DFT results

According to DFT (PBE), orthorhombic InGaAlAs3 (space group Imm2) (biaxially strained by +3% in the (100) plane, cell otherwise fixed) has a mean NN distance of 2.567 Å, a shortest In–X distance (X in the first shell) of 2.689 Å and a longest In–neighbour distance in the first coordination sphere of 2.703 Å.